Computed values

PET-MAD-S 1.6 (machine-learned potential) predicts that TaNb3V2C6 [C2/m] (+1.6% uniaxial strain along [010]) has a V/N of 11 Å^3/atom.